| crystal | system | theory | remark | core-level Hf 4f7/2 binding energy (from the vacuum level of the adsorbate-free surface, calibrated to one measured line) [eV] |
|---|---|---|---|---|
| amorphous HfO2 with 6.7 F atoms/nm² | surface Hf atom (bonded to 3 O and 3 F, and to S of the adsorbate; 2.7 Å below the adsorbate-free surface's top heavy atom) beside intact adsorbed H2S, 0.84 nm⁻² coverage | HSE06 ΔSCF on r2SCAN+rVV10 geometries | its lab check passed, but had no case like this; one small patch, and a learned potential made the glass; the surface is metastable, as it has a lower form; its calibration, in a metal, may not carry over; less sure for a transition metal in a compound | 22.60 |